Computed values

| formula | case | method | remark | minimum Ir–Ir bond length [Å] | upper end of the Ir–Ir bond-length range [Å] | Ir–C bond length to the adsorbate [Å] |
|---|---|---|---|---|---|---|
| Ir(111)-(2×2) with 0.25 ML of O in fcc sites | surface Ir atom (bonded to 9 Ir, and to C of the adsorbate; 1.2 Å below the adsorbate-free surface's top heavy atom) beside the adsorbed product of the step RuCp2 → Ru(C5H5)* + C5H5*, coverage 0.98 per nm² | r2SCAN+rVV10 | the product may have lower forms | 2.66 | 2.76 | 2.14 |